When Li3PTe2S2 (Pc) is calculated with HSE06, the calculated lowest direct bandgap is 2.156 eV.